AlInP2 (P-4m2, tetragonal), point defect Ir_In by DD-RSH-CAM -> nearest-neighbor Ir-P distance (charge state +2) 2.27 Å, Ir dopant offset from the lattice site at q = +2 0.02 Å, nearest-neighbor Ir-P distance (charge state +1) 2.30 Å, Ir dopant offset from the lattice site at q = +1 0.02 Å, nearest-neighbor Ir-P distance (charge state 0) 2.30 Å, Ir dopant offset from the lattice site at q = 0 0.03 Å